C4H12Br6O4Ta2 (P-1) was studied in HSE06+D3(BJ) (remark: doubtful), where its directionally averaged hole effective mass (harmonic mean) equals 6.339 m_0.